Simulation summary

Rb2HgSnTe4 [I-42m]; r2SCAN+rVV10; bulk modulus B0 20 GPa
(10-14)-oriented AgRhS2 surface [R3m, No. 160]; r2SCAN+rVV10 (remark: may be polar); surface energy σ 0.77 J m⁻²
RbSrNb2O6 [P4/mmm, No. 123]; DFT-r2SCAN; density 5.75 g/cc; energy relative to competing phases -16 meV/atom; cohesive energy per atom 6.19 eV atom⁻¹; D(EF) 0.18 per eV per atom
delafossite CuRhO2; r2SCAN+U; formation energy -0.88 eV atom⁻¹